{"formula": "an As vacancy near the interface of pseudomorphic Al0.25Ga0.75As on GaAs(001)", "case": "5.0 Å into the Al0.25Ga0.75As from interface 1, at a site bonded to 1 Al + 3 Ga", "xc": "hybrid DFT (HSE06)", "remark": "one site in one model; a metastable level; includes a wider rearrangement of the stack; not converged with the cell's size; this method missed its lab check", "ε(-1/-2) − E_VBM, GaAs [eV]": 1.18, "conduction band minimum of GaAs minus the (-1/-2) charge transition level [eV]": 0.06, "ε(-1/-2) − E_VBM, Al₀.₂₅Ga₀.₇₅As [eV]": 1.32, "conduction band minimum of Al₀.₂₅Ga₀.₇₅As minus the (-1/-2) charge transition level [eV]": 0.25}
{"formula": "V_As near the In₀.₅Ga₀.₅P/GaAs(001) interface, with the In₀.₅Ga₀.₅P pseudomorphic", "case": "2.1 Å into the GaAs from interface 1, at a site bonded to 4 Ga", "xc": "TASK", "remark": "one site in one model; a metastable level in HSE06; the defect moves or rebonds away from this site; includes a wider rearrangement of the stack; not converged with the cell's size; the same calculation in HSE06 missed its lab check", "ε(-2/-3) − E_VBM, GaAs [eV]": 0.55}
{"formula": "an As dangling bond (backed by two Ga) with S in place of the As near the interface of Al2O3 on As-terminated GaAs(001)", "case": "0.7 Å into the GaAs from interface 1, the upper As-terminated (001) face of GaAs against Al2O3", "xc": "hybrid DFT (HSE06)", "remark": "one site in one model; one charge is only metastable; the carrier is trapped on other atoms nearby; this method missed its lab check", "ε(+2/+1) − E_VBM, GaAs [eV]": -0.14, "ε(+1/0) − E_VBM, GaAs [eV]": -0.12}